Computed values

At the HSE06 ΔSCF on r2SCAN+rVV10 geometries level, an N atom (in C9H24HfN3; bonded to 2 C and Hf; accepting an H bond from N; one of 3 alike) of the adsorbed product of the step N-H* + Hf(NEtMe)4 → N-Hf(NEtMe)3* + HNEtMe on Si₃N₄(0001) (β phase, NH₂: 6.0 nm⁻², NH: 6.0 nm⁻²) (adsorbed at a surface density of 0.67 × 10¹⁴ per cm²) (remark: its lab check passed, but had no case like this; the product may have lower forms) shows a binding energy E_b of the nitrogen 1s level with respect to the vacuum level of the surface without adsorbates (calibrated to one measured line) of 401.32 eV and a N 1s chemical shift referenced to the substrate's own N 1s line of 0.88 eV.